We ran transition-state theory on ωB97M(2)//PBE0-D3(BJ) on the gas-phase reaction Mn(MeCp)(CO)3 + NH3 → Mn(NH2)(CO)3 + MeCpH (remark: not checked against measurements; the saddle lies below the separated products; far from the other functionals; the barrier from the reactants' complex may be much higher) and found that its log10 of the pseudo-first-order rate constant in s⁻¹ at 100 Pa of co-reactant and 200 °C is -27.7, its log10 of the pseudo-first-order rate constant in s⁻¹ at 100 Pa of co-reactant and 300 °C is -22.4 and its log10 of the pseudo-first-order rate constant in s⁻¹ at 100 Pa of co-reactant and 400 °C is -18.7. We ran transition-state theory on ωB97M-V//PBE0-D3(BJ) on the gas-phase reaction CrO2Cl2 + H2O → CrO2Cl(OH) + HCl (remark: not checked against measurements; the barrier from the reactants' complex may be much higher) and found that its log10 of the pseudo-first-order rate constant in s⁻¹ at 100 Pa of co-reactant and 200 °C is -6.3, its log10 of the pseudo-first-order rate constant in s⁻¹ at 100 Pa of co-reactant and 300 °C is -4.7 and its log10 of the pseudo-first-order rate constant in s⁻¹ at 100 Pa of co-reactant and 400 °C is -3.6.